orthorhombic AgZr$_{3}$C [Cmcm] was studied in r2SCAN, where its bare plasma frequency ω$_{pl}$ equals 2.81 eV, its root mean square (RMS) electron velocity on the Fermi surface equals 3.03 ×10⁵ m/s, its interconnect figure of merit ρλ equals 20.1 ×10⁻¹⁶ Ω m², its lowest free-carrier plasma energy equals 2.58 eV, its Drude plasma energy (maximum over directions) equals 3.19 eV and its resistivity scaling figure of merit ρλ for the best axis equals 16.7 ×10⁻¹⁶ Ω m².